Computed values

- ferroelectric orthorhombic hafnium(IV) oxide, pair made of La on the Hf site and La on the Hf site, charge -1, spin 1/2, about C1 symmetry, nucleus: O with 3 Hf at 2.13 to 2.23 Å and 1 O at 2.25 Å, with the most spin: DD-PBE0 on HSE06 geometries (remark: this charge is never the stable one; the defect's images may have set the spin's place; the electron may be partly the host's own) isotropic ¹⁷O hyperfine constant A_iso -55.8 MHz, ¹⁷O dipolar hyperfine coupling T (A∥ = a_iso + 2T) -84.0 MHz, CQ(¹⁷O) -7.77 MHz, integrated spin magnetization in the atom's Voronoi volume 0.522 electrons
- monoclinic zirconium(IV) oxide (P2₁/c), Bi on the Zr site, charge 0, spin 1/2, about C1 symmetry, nucleus: O with 2 Zr at 2.03 to 2.14 Å and 1 Bi at 2.13 Å, 2.13 Å from the atom with the most spin: DD-PBE0 on HSE06 geometries (remark: this charge is never the stable one) isotropic ¹⁷O hyperfine constant A_iso -40.2 MHz, ¹⁷O dipolar hyperfine coupling T (A∥ = a_iso + 2T) -19.3 MHz, CQ(¹⁷O) -3.43 MHz, integrated spin magnetization in the atom's Voronoi volume 0.112 electrons
- HfZrO4 (Pc), W on Hf's site, polar orthorhombic phase, Hf and Zr in alternate (001) planes, charge 0, spin 1, about C1 symmetry, nucleus: O with 1 Hf at 2.05 Å, 1 W at 2.12 Å and 1 Zr at 2.13 Å, 2.12 Å from the atom with the most spin: PBEsol on HSE06 geometries isotropic ¹⁷O hyperfine constant A_iso 0.88 MHz, ¹⁷O dipolar hyperfine coupling T (A∥ = a_iso + 2T) 1.68 MHz, CQ(¹⁷O) 2.16 MHz, integrated spin magnetization in the atom's Voronoi volume 0.063 electrons
- corundum (aluminum(III) oxide), pair made of Zr on the Al site and H at an interstitial site, charge -1, spin 1/2, about C1 symmetry, nucleus: O with 3 Al at 1.81 to 1.90 Å and 1 Zr at 2.11 Å, 2.11 Å from the atom with the most spin: DD-PBE0 on HSE06 geometries isotropic ¹⁷O hyperfine constant A_iso 1.97 MHz, ¹⁷O dipolar hyperfine coupling T (A∥ = a_iso + 2T) -5.27 MHz, CQ(¹⁷O) 2.57 MHz, integrated spin magnetization in the atom's Voronoi volume 0.057 electrons